Simulation summary

Within HSE06, CdZn3Te4 (P-4m2, No. 115) is found to have a lowest optical phonon at the zone centre (negative if imaginary) of 39.58 cm⁻¹.

Within PBEsol, Sn4AsI5 (C2/m) is found to have a lowest optical phonon at the zone centre (negative if imaginary) of 28.63 cm⁻¹.

Within PBEsol, ZnSiN2 (R-3m, No. 166) (at 2 gigapascals) is found to have a lowest optical phonon at the zone centre (negative if imaginary) of 100.0 cm⁻¹, a mean lattice thermal conductivity at 300 K of 13.74 W/(m K), a lattice thermal conductivity across the c axis at 300 K of 17.47 W/(m K) and a mean lattice thermal conductivity at 300 K with a single isotope of each element of 14.08 W/(m K).

Sr2MgAu (Amm2, No. 38) was studied in PBEsol, where its lowest optical phonon at the zone centre (negative if imaginary) equals 56.07 cm⁻¹, its electron-phonon coupling constant λ equals 0.251 and its electrons' mean free path at 300 K equals 9.202 nm.